| formula | space group | functional | E_f [eV atom⁻¹] |
|---|---|---|---|
| CrAl2 | I41/amd | PBEsol | 0.0 |
| Zn5CdB2P2O14 | P1 | r2SCAN | -2.1 |
| Mg2ZnN2 | I4/mmm | PET-OMAD-S (machine-learned potential) | -0.6 |
| LaAg5Zn7 | C2 | PET-OMAD-S (machine-learned potential) | -0.1 |